Within DFT (r2SCAN), Ti4ZnGa5 [P4/m] is found to have a ΔH_f of -0.47 eV per atom.
Within DFT (r2SCAN), orthorhombic IrSi is found to have a ΔH_f of -0.73 eV per atom. When it is measured, the formation enthalpy is -133.89 kJ/mol.